First-principles data

RbNbO3 (hexagonal, 4H polytype), stress-free; r²SCAN+rVV10 (remark: not checked against measurements; the perovskite cell is probably only metastable; the 4H hexagonal cell's phonons weren't tested); energy relative to perovskite: 239.7 meV per formula unit